Calculated properties

[r²SCAN] trigonal BiGeSbO6 (P312, trigonal): electron Fröhlich coupling constant α = 1.90, large electron polaron binding energy = 110.5 meV, hole Fröhlich coupling constant α = 2.29, Fröhlich polaron binding energy for holes = 134.3 meV, high-frequency dielectric constant ε∞ used in the polaron model = 4.63, zero-frequency permittivity ε(0) used in polaron modelling = 24.6
[r2SCAN+rVV10] tetragonal cadmium indium selenide (I-42m, tetragonal): electron Fröhlich coupling constant α = 0.45, large electron polaron binding energy = 10.4 meV, hole Fröhlich coupling constant α = 0.97, Fröhlich polaron binding energy for holes = 22.7 meV, average LO phonon energy = 23 meV, zero-frequency permittivity ε(0) used in polaron modelling = 10.3